Formula & Space group & Method & Calculated band gap [eV] & measured \\
\hline
C & Fd-3m & LAK & 4.71 & band gap = 5.45 eV (diamond, 298 K) \\